DFT results

At the r2SCAN level, V in solid solution in trigonal Ta₂C (tantalum carbide) (#164) (chemical-potential range limited by precipitation of the pure elements or by vacancies forming spontaneously, without other compounds as competing phases) (remark: this method missed its lab check) shows a Ta-rich equilibrium activation enthalpy of diffusion via V_Ta, with its most stable site as the zero of energy of 8.64 eV and an equilibrium activation energy for diffusion by the Ta vacancy mechanism, relative to its most stable site (C-rich limit) of 7.54 eV.